Computed values

crystal; system; method; remark; mean ICOHP per H-Ge bond, added H with 1 Ge neighbors [eV]; avg. H-Ge bond order from ICOBI, added H on 1 Ge
Ge(110), with one H on each top Ge atom, after adsorbing 1.5 H per nm²; 1.36 nm² cell; r2SCAN+rVV10; "a rebuilt layer, which a real surface needn't reach; from a provisional projection"; -6.07; 0.92